First-principles data

With the study of a defect (r²SCAN, against HSE06's band edges), we obtain for ruthenium-site vanadium in ordered RuSe$_{0.5}$S$_{1.5}$ [P2$_{1}$, monoclinic] a mid-gap defect formation energy in the most favourable chemical-potential limit of 0.66 eV and an E$_{form}$ (lowest-energy defect site, midgap E$_{F}$, growth conditions favouring the defect) of 0.66 eV.